Simulation summary

Compound & Space group & Case & Theory & Energy of formation [eV] \\
\hline
YSc3In2N6 & P-3m1, no. 164 & neutral H interstitial, 36-site supercell, all Δμ = 0 relative to the elemental phases & r2SCAN meta-GGA & 1.42 \\
Rb4IrO4 & C2/m & neutral O interstitial, 36-atom cell, from the pure elements & GGA-PBEsol & -0.65 \\